Calculated properties

r2SCAN meta-GGA gives antimony interstitial in amorphous Si3N4 (net charge 0, mean of per-cell minimum-energy sites) (remark: this method missed its lab check; a learned potential made the glass; the guest binds to a flaw of the glass in some cells) a d_min(Sb–X), X = any neighbouring atom of 2.18 Å.

PBEsol ΔSCF on r2SCAN+rVV10 geometries predicts that a surface N atom (bonded to 3 Al, and to Al of the adsorbate; 1.6 Å below the adsorbate-free surface's top heavy atom) beside the adsorbed product of the step N-H* + N-AlEt2* → (N)2AlEt* + C2H6 (earlier: AlEt3 monomer binds at N-H and loses Et as C2H6) on (10-10)-oriented AlN whose outermost Al atoms each carry one NH2 and whose outermost N atoms each carry one H (coverage = 1.08/nm2) (remark: its lab check passed, but had no case like this; the product may have lower forms) has a N 1s binding energy (referenced to the vacuum level of the adsorbate-free surface, calibrated to one measured line) of 401.06 eV and a nitrogen 1s core-electron binding energy shift (ΔCEBE) from the same level in the substrate of 0.11 eV.

transition-state theory with Eckart tunneling on r2SCAN-D4//ωB97X-D3(BJ) gives the gas-phase insertion pathway from WF6 + SiH2 to W(SiH2F)F5 (remark: the same calculation in ωB97M-V missed its lab check on rates; may be far slower at low pressure) a log10 of the high-pressure-limit rate constant (cm³ molecule⁻¹ s⁻¹) at 100 °C of -12.3, a log10 of the high-pressure-limit rate constant (cm³ molecule⁻¹ s⁻¹) at 200 °C of -12.3, a log10 of the high-pressure-limit rate constant (cm³ molecule⁻¹ s⁻¹) at 300 °C of -12.3 and a log10 of the high-pressure-limit rate constant (cm³ molecule⁻¹ s⁻¹) at 400 °C of -12.2.

ωB97M-V without VV10//ωB97X-D3(BJ) predicts that gaseous SnMe2(vinyl) (name: dimethyl(vinyl)tin) (remark: not checked against measurements) has a static electronic polarizability (α_xx + α_yy + α_zz)/3 of 14.7 Å^3.

optB88-vdW//rev-vdW-DF2 predicts that the reaction Ti(N(CH3)2)2Cl2* → Ti(CH3NCH2)(N(CH3)2)Cl2* + H* on Al-terminated γ-TiAl(110) (remark: this method puts whole depositions too far uphill) has an energy of reaction with all species adsorbed separately of 0.06 eV.

RPBE//rev-vdW-DF2 gives the surface step CH3C(N)CHO* + O* → CH3C(N)CO* + OH* on the (111) face of copper an E_a relative to separately adsorbed reactants of 1.02 eV.

r2SCAN-D4//ωB97X-D3(BJ) predicts that the gas-phase dissociative electron attachment e⁻ + Cr(acac) → Cr⁻ + acac (acac: acetylacetonato) (remark: not checked against measurements) has a 0 K thermochemical limit for the reaction of 3.03 eV.

LAK predicts that F-for-O substitution in the W(110)/a-Al2O3/W(110) stack (excess O: 6.2 nm⁻²) (interface 1, a-Al2O3 side, 8.6 Å from the electrode's surface plane, site bonded to 3 Al, 8.8×10¹³ /cm²) (remark: one site in one model; a lone defect's would differ; not checked against measurements) has a formation energy at the Fermi energy of the electrode, using F2 and O2 molecules as chemical potential references of 0.83 eV.